Within r²SCAN+rVV10//rev-vdW-DF2, cyclo[C(C)CHCHCHCH]* + * → cyclo[C(C)CCHCHCH]* + H* over Ir(211) (remark: not checked against measurements) is found to have a reaction energy relative to isolated adsorbed species, without coadsorbate interactions of -0.24 eV.